Simulation summary

formula  space group  case  theory  remark  electron effective mass [electron masses]
Ba2SeO  P4/mmm  -  PBE  -  0.43
rock-salt SrS  -  +0.5% strain applied along the [001] axis  LAK  doubtful  0.44